{"compound": "ZrRhGe", "space_group": "Pnma", "system": "r2SCAN structure, axes b < a < c", "method": "hybrid DFT (HSE06)", "G/A (ballistic) across (111) [×10¹⁵ S/m²]": 0.441}
{"compound": "the gas-phase dissociation HfH3(SH) → HfH3 + SH", "method": "B2GP-PLYP-D3(BJ)//ωB97X-D3(BJ)", "remark": "not checked against measurements", "energy required to break the bond at T = 0 K [eV]": 4.37}
{"compound": "nickel monoaluminide", "space_group": "Pm-3m", "system": "step edge parallel to [001] between (110) terraces, unreconstructed, one layer high, from the vicinal (320) surface with terraces 10.1 Å wide, second lowest-energy edge termination in PBEsol at midway chemical potentials, whose least coordinated atom is Ni with 8 neighbours, with 0.5 fewer Al atoms per period than the crystal and its terraces would have, for the Al atom with 13 neighbours within 2.98 Å", "method": "DFT (PBEsol)", "displacement u⊥ from the bulk lattice site (normal to the vicinal plane, positive outwards) [Å]": 0.02, "mean bond strain with respect to the bulk crystal [%]": -0.3}
{"compound": "diamond cubic silicon", "space_group": "Fd-3m", "system": "Ge(Si)-Fe(i) associate, charge +1, spin 3/2, about Cs symmetry, nucleus: Si with 4 Si at 2.33 to 2.35 Å, 4.8 Å from the atom with the most spin", "method": "r²SCAN on HSE06 geometries", "∫(ρ↑ − ρ↓) dV over the atom's Voronoi cell [electrons]": 0.030}
{"compound": "gaseous NiHF", "system": "name: fluorohydridonickel", "method": "r²SCAN-D4//ωB97X-D3(BJ)", "remark": "not checked against measurements", "AIE (cation rearranges) [eV]": 8.73, "electron affinity at the fixed neutral geometry [eV]": 1.87, "adiabatic electron affinity [eV]": 1.94, "E(neutral) − E(anion) at the anion's equilibrium geometry [eV]": 2.09}
{"compound": "hydrogenated amorphous silicon carbon nitride (SiCN:H) with 21 at.% H (model composition Si46N32C26H28)", "system": "reaction Si-H + NH3 → Si-NH2 + H2 of one molecule with one Si-H bond, at one 1.49 Å bond picked for a low product, with the attacked Si bonded to 1 H, 2 N and 1 C, and the leaving H to 1 Si", "method": "r²SCAN+rVV10", "remark": "barely checked against measurements; the glass is a bond-switching model; this glass's gap and easiest reactions may be those of defects; probably about 0.2 eV too low, to judge by coupled cluster on molecules", "transition-state energy relative to the gas-phase molecule and pristine glass [eV]": 0.92, "E_act with respect to the molecule's most favorable state next to the bond [eV]": 1.33}
{"compound": "C2H4 adsorbed on Ir(111) already carrying 7.8 CH adsorbates per square nanometre", "system": "1.03 nm² cell", "method": "rev-vdW-DF2", "Bader charge on the adsorbate (net) [e]": -0.19, "Δφ on adsorption [eV]": -0.09, "wavenumber of the stiffest harmonic adsorbate mode [cm-1]": 3028}
{"compound": "the first transition state in the aqueous cleavage of the Ga-P bond of GaCl2(H2O)-PH2 (a cluster model of GaP) by HCl", "system": "3 further explicit waters, etchant at 1 mol/L, its parts already together, a path on which the metal first binds the new group; at this point: H transfer", "method": "B3LYP-D4/C-PCM", "Ga–P distance to the leaving group [Å]": 2.350, "imaginary frequency magnitude [cm-1]": 1088}
{"compound": "Cu80Al20 in the amorphous state", "system": "melt-quenched", "method": "DFT (PBEsol)", "remark": "one sample is partly crystalline; a learned potential made the glass", "DOS at the Fermi level [states/(eV atom)]": 0.31}
{"compound": "non-crystalline In-Ga oxide of metal composition In:Ga = 1:1", "system": "O atom (bonded to 2 In and 1 Ga; 3.11 Å from the defect) at interstitial H (charge -1; as a hydroxyl; nearest metals In at 2.7 Å, In at 2.7 Å, Ga at 2.9 Å, In at 3.0 Å and In at 3.0 Å)", "method": "DFT (r2SCAN)", "remark": "such values missed their lab check; a learned potential made the glass; metals trap two of the electrons, and in HSE06 such forms are almost never as stable as charge +1", "¹⁷O quadrupole coupling constant (C_Q) [MHz]": 5.20, "asymmetry parameter η of the electric field gradient tensor": 0.59}
{"compound": "Hf0.5Zr0.5O2 in the tetragonal P42/nmc phase with 3.12% gadolinium and 3.12% tantalum substitution on the cation sublattice", "system": "stress-free, one quasi-random Hf15Zr15GdTaO64 cell", "method": "DFT (LDA)", "remark": "the same calculation in r2SCAN+rVV10 missed its lab check; the cell is held, and may deform if free; functionals disagree widely", "⟨ε^S⟩, static relative permittivity": 51.9, "smallest principal component of the clamped static dielectric tensor": 19.9, "intermediate principal static dielectric constant at constant strain": 64.8, "largest principal static εr at constant strain": 70.9}
{"compound": "gas-phase abstraction Ru(cymene)(tmm) + OH → Ru(cyclo[C(C(CH3)2)CHCHC(CH3)CHCH])(tmm) + H2O", "system": "cymene: p-cymene, tmm: trimethylenemethane", "method": "PBE0-D3(BJ)//ωB97X-D3(BJ)", "remark": "the same calculation in ωB97M-V missed its lab check on transition metals' reaction enthalpies", "ΔHr(T = 298 K) [kJ mol⁻¹]": -131.2}
{"compound": "low-density a-InGaZnO4 (ρ = 5.53 g/cm³)", "system": "Zn atom (neighbours O at 1.91, 1.92 and 2.01 Å; H at 1.77 Å; nearest metal Zn at 3.13 Å; 1.77 Å from the defect) at an O vacancy holding two H (charge +1; as two H on metals; the missing O was bonded to 1 Ga and 2 Zn; nearest metals Zn at 1.8 Å, Ga at 2.2 Å, Zn at 2.5 Å, Zn at 3.3 Å and Ga at 3.7 Å)", "method": "LAK on r²SCAN geometries", "remark": "a learned potential made the glass; the structure isn't a minimum in HSE06; this form is never the stable one in HSE06", "s-orbital spin population in the atom's PAW sphere [electrons]": -0.007, "p-projected spin density integrated over the atomic PAW sphere [electrons]": 0.010, "d-orbital spin population in the atom's PAW sphere [electrons]": 0.050}
{"compound": "a-In–Ga–Zn–O with cation ratio In:Ga:Zn = 2:2:1", "system": "O atom (bonded to 2 In, 1 Ga and 1 Zn; 3.18 Å from the defect) at interstitial H (charge +1; as a hydroxyl; nearest metals In at 2.3 Å, Ga at 2.6 Å, In at 2.6 Å, In at 2.7 Å and Ga at 2.9 Å)", "method": "DFT (r2SCAN)", "remark": "not checked against measurements; a learned potential made the glass; without the cell's charged background, about 0.2 eV higher per unit of positive charge; with the core hole its sign may differ", "initial-state O 1s core-level shift (CLS) from the mean O binding energy in the defect-free film [eV]": -0.36, "initial-state O 1s core-level shift (CLS) from the same atom's binding energy in the pristine structure [eV]": -0.12}
{"compound": "Si dangling bond back-bonded to two O atoms and one Si atom near the SiO2/Si0.75Ge0.25(110) interface (Si0.75Ge0.25 strained to Si)", "system": "1.4 Å into the amorphous SiO2 from interface 1, total charge -1, reaction: Si-H + H in a bond of the channel → bare Si + H2", "method": "r²SCAN + harmonic transition-state theory", "remark": "one path at one site in one model; the bonds that change differ from those named; only H's modes are counted; no tunnelling; the same calculation in HSE06 missed its lab check", "kH/kD for the forward reaction at 125 °C": 3.7, "kH/kD for the forward reaction at 400 °C": 2.2}
{"compound": "pristine Ru(0001)", "system": "surface Ru atom (bonded to 9 Ru, and to C of the adsorbate; level with the adsorbate-free surface's top heavy atom; one of 3 alike) beside intact adsorbed benzene, coverage 0.99 per nm²", "method": "RPBE ΔSCF on r²SCAN+rVV10 geometries", "remark": "its lab check passed, but had no case like this", "Fermi-referenced Ru 3d5/2 XPS binding energy calibrated to a single measured peak [eV]": 279.75, "Ru 3d5/2 relative binding energy (substrate line set to zero) [eV]": -0.24}